Computed values

formula  space group  system  method  remark  result
SrAg2P  I-4m2, tetragonal  -  r2SCAN+rVV10  -  density of states within about 0.2 eV of the Fermi level 0.535 states/eV per atom; mean Fermi velocity 3.757 10⁵ m/s
AgIn2AsSe2  I-4m2, tetragonal  -  HSE12s  -  computed smallest direct gap 0.665 eV
MoCoRh5Ge  Pmmm  -  r2SCAN meta-GGA  -  formation energy -0.2 eV/atom
AgPbBr3  Pm  -  PET-MAD-S 1.6 (machine-learned potential)  -  volume 37 Å³/atom
Ag2Cu3Zn  P4/mmm  -  HSE06 hybrid DFT  -  volume 14 Å³/atom
ZnPbHg2SeTe3  Pmm2, orthorhombic  -  r2SCAN meta-GGA  -  volume 34 Å³/atom
SrCo2In2  I4/mmm, tetragonal  at the lattice parameters of SrIr2In2  AM05  -  density of states within about 0.2 eV of the Fermi level 1.396 states/eV per atom; spin polarisation near the Fermi level -56.14 %; largest spin moment on one atom 1.074 μB
CsScS2  C2/c, monoclinic  -  DFT (PBEsol)  -  formation energy -1.6 eV/atom
BaRhAsO6  P312, trigonal  at the lattice parameters of BaRhSbO6  r2SCAN meta-GGA  without LO-TO splitting  highest zone-center phonon 669 cm-1
bismuth oxyselenide (Bi2O2Se)  I4/mmm, tetragonal  2.5 GPa  DFT (PBEsol)  -  bulk modulus 100 GPa
La3RuZn2  P4/mmm, tetragonal  -  HSE06 hybrid DFT  without LO-TO splitting  highest zone-center phonon 138 cm-1
ordered Zn0.2Cd0.8S0.4Te0.6  R3m, rhombohedral  -  MACE-MPA-0 (machine-learned potential)  -  lowest optical phonon at the zone centre (negative if imaginary) 21.95 cm⁻¹